DFT results

Compound; Symmetry; Case; experiment; Functional; Remark; Result
beta-N4Si3; -; Se_N center (site 1 of 2), 1 in 16; undoped N4Si3 (amorphous): band gap 5.0 eV (stoichiometric); GFN1-xTB (tight binding); -; "calculated widest band gap in the vicinity of the Fermi level 2.529 eV; calculated HOMO-LUMO gap 0.000 eV"
TaNbMo2Al12; Pmmm; neutral Al vacancy (site 1 of 6), 32-atom cell; -; DFT-r2SCAN; -; "average outward relaxation of the first-neighbor shell around the defect -0.034 angstrom; greatest distance moved by any host atom 0.062 angstrom"
MoRu; P-6m2; -; -; DFT-r2SCAN; -; electronic density of states near the Fermi level (within about 0.4 eV) 0.896 states/eV per atom
(11-20)-oriented As2Ga4InP3 surface; R3m; 6.0 Å film; -; DFT-PBE; -; surface energy σ 0.61 J m⁻²
Al2C2HfNb3; P3m1; Ta_Nb center (site 2 of 3), 1 in 12; -; DFT-PBE; -; "unit cell dimension a 3.148 angstrom; lattice parameter c 14.08 angstrom; average nearest-neighbor distance at the 3-coordinate dopant site 2.179 angstrom; volume change per atom -0.072 %"
(10-10)-oriented wurtzite AlN surface; -; 10.8 Å film; AlN (P63mc): electron affinity 1.9 eV; DFT-PBEsol; -; electron affinity 3.10 eV
Pt3Sc2Si2; Pbam; -; -; DFT-PBEsol; -; heat of formation -1.23 eV per atom
Al2AsInP2; Imm2; -; -; DFT-PBEsol; -; "unit cell dimension a 3.998 angstrom; unit-cell parameter b 12.04 angstrom; lattice parameter c 5.666 angstrom; mass density 3.721 g/cc; mean nearest-neighbour distance 2.412 angstrom; minimum distance between any two atoms 2.368 angstrom"
AlCo; P4/mmm; -; -; EAM (force field); doubtful: the cell and its end members may not have kept one structure; mixing energy relative to Al and Co in the Fm-3m structure -642.4 meV per atom
Cs3NbO8; I-42m; neutral Cs vacancy (12-fold site), 48-atom cell; -; r²SCAN+D3(BJ); -; "total magnetization of the cell 1 Bohr magnetons; maximum atom-resolved spin moment 0.086 Bohr magnetons"
(110)-oriented L10 CuNi surface; P4/mmm; 3.5 Å film; -; DFT-r2SCAN; doubtful; electronic density of states near the Fermi level (within about 0.2 eV) 1.698 states/eV per atom
anhydrite (CaO4S); Cmcm; (100) face, 3.5 Å film; -; DFT (LDA); -; surface energy σ 0.51 J m⁻²
(110)-oriented half-Heusler MgPtSb surface; -; 4.5 Å film; -; DFT-PBEsol; doubtful: it includes the strain energy of another functional's geometry; surface energy σ 1.08 J m⁻²
Cl3V; R-3; two-dimensional crystal, 2 layers; -; PBE+D3(BJ); -; "electronic density of states near the Fermi level (within about 0.2 eV) 0.964 states/eV per atom; degree of spin polarisation around E_F 100 %; maximum atom-resolved spin moment 1.851 Bohr magnetons"
NiRuSi2; -; film with its surfaces parallel to the (110) planes, about 8 Å thick, with Ir for the outermost Ru; -; DFT-PBEsol; -; "mean nearest-neighbour distance 2.437 angstrom; height difference Δz between the highest and lowest atoms 6.460 angstrom; distance from a substituted site to the nearest host atom in the film 2.433 angstrom"
AlBCO; P3m1; sheet, 3 layers; -; rev-vdW-DF2; doubtful; valence band maximum below the vacuum level 3.34 eV
(010)-oriented CoMnP surface; Pnma; 6.9 Å film; -; DFT-PBE; -; "electronic density of states near the Fermi level (within about 0.2 eV) 0.674 states/eV per atom; degree of spin polarisation around E_F -9.49 %; maximum atom-resolved spin moment 3.221 Bohr magnetons"
AlInN2; R-3m; (11-20) surface, 7.6 Å film; -; rVV10; doubtful: it includes the strain energy of another functional's geometry; surface energy σ 1.88 J m⁻²
hcp Au; P63/mmc; (0001) surface, 7.3 Å film; Au (Fm-3m): mean surface energy 1.4 J/m² (solid-vapor); DFT-r2SCAN; doubtful: it includes the strain energy of another functional's geometry; surface energy σ 0.85 J m⁻²
CoAgSn2; Pmn21; -; -; PET-OMat-S (machine-learned potential); -; atomic volume 19.3 Å3/atom
CoCu5; P2/m; -; -; MACE-MPA-0 (machine-learned potential); -; atomic volume 11.8 Å3/atom
AlO3Y; R32; Ge_Al center, 1 in 8; -; r²SCAN+D3(BJ)-ATM; -; "total magnetization of the cell 1 Bohr magnetons; maximum atom-resolved spin moment 0.187 Bohr magnetons"
Ge4Si3Sn; Cm; -; -; DFT (LDA); -; electronic density of states near the Fermi level (within about 0.4 eV) 0.079 states/eV per atom
AlAsGaSb; R3m; -; -; MACE-MPA-0 (machine-learned potential); -; heat of formation -0.28 eV per atom